Computed values

Sc<sub>2</sub>Co<sub>3</sub>Al(10-10) surface (space group P6<sub>3</sub>/mmc, #194), 13.0 Å slab by PBEsol => average distance from each atom to its closest neighbor 2.462 angstrom, film thickness measured between the outermost atomic centers 11.63 angstrom, min. internuclear distance 2.233 angstrom
La2Rh2Au (space group P4/mbm), (100) surface, 3.7 Å film by r2SCAN => average distance from each atom to its closest neighbor 2.625 angstrom, film thickness measured between the outermost atomic centers 2.178 angstrom, min. internuclear distance 2.614 angstrom
Sc3PtZn3Si2 (space group P-62m), (10-10) surface, 11.3 Å film by r2SCAN => average distance from each atom to its closest neighbor 2.578 angstrom, film thickness measured between the outermost atomic centers 10.13 angstrom, min. internuclear distance 2.488 angstrom
LaNiBN(100) surface (space group P4/nmm, #129), 5.6 Å slab by r2SCAN => average distance from each atom to its closest neighbor 1.833 angstrom, film thickness measured between the outermost atomic centers 3.675 angstrom, min. internuclear distance 1.368 angstrom
Rh<sub>2</sub>NiGa<sub>3</sub>(101) surface (space group P4/mmm, #123), 11.3 Å slab by r2SCAN => average distance from each atom to its closest neighbor 2.485 angstrom, film thickness measured between the outermost atomic centers 10.19 angstrom, min. internuclear distance 2.380 angstrom
ZrGa<sub>2</sub>Al<sub>3</sub>, (001)-oriented film, about 12 Å thick, orientation given in the ordered crystal's axes, with zinc in place of the outermost aluminum by PBEsol => average distance from each atom to its closest neighbor 2.635 angstrom, vertical height h between the lowest and highest atoms 10.24 angstrom, substituent–host nearest-neighbor distance in the film 2.492 angstrom
WIrO<sub>4</sub>(010) surface (space group Cmmm, #65), 6.7 Å slab by r2SCAN => average distance from each atom to its closest neighbor 1.965 angstrom, film thickness measured between the outermost atomic centers 5.955 angstrom, min. internuclear distance 1.932 angstrom
Zr<sub>4</sub>NiGa(100) surface (space group I422, #97), 6.7 Å slab by r2SCAN => average distance from each atom to its closest neighbor 2.663 angstrom, film thickness measured between the outermost atomic centers 4.910 angstrom, min. internuclear distance 2.572 angstrom
Nb<sub>4</sub>GaC<sub>2</sub>P(11-20) surface (space group P-6m2, #187), 8.0 Å slab by r2SCAN => average distance from each atom to its closest neighbor 2.250 angstrom, film thickness measured between the outermost atomic centers 7.047 angstrom, min. internuclear distance 2.064 angstrom
Co<sub>3</sub>Ni(11-20) surface (space group R-3m, #166), 4.9 Å slab by r2SCAN => average distance from each atom to its closest neighbor 2.365 angstrom, film thickness measured between the outermost atomic centers 3.498 angstrom, min. internuclear distance 2.352 angstrom
NbVMn<sub>2</sub>(110) surface (space group P4/mmm, #123), 4.1 Å slab by PBEsol (remark: doubtful) => average distance from each atom to its closest neighbor 2.335 angstrom, film thickness measured between the outermost atomic centers 2.312 angstrom, min. internuclear distance 2.280 angstrom
rutile magnesium fluoride(001) surface, 13.8 Å slab by HSE06 => average distance from each atom to its closest neighbor 1.945 angstrom, film thickness measured between the outermost atomic centers 12.28 angstrom, min. internuclear distance 1.873 angstrom